Calculated properties

Calculations on LiAgIn₂S₄ [I4̄] with PBEsol yield an elastic constant C13 of 43.24 GPa, an elastic constant C33 of 63.00 GPa, an elastic constant C44 of 23.84 GPa, a Poisson's ratio (Hill average) of 0.351, a longitudinal speed of sound in a polycrystal of 4.064 km/s and a transverse speed of sound in a polycrystal of 1.945 km/s.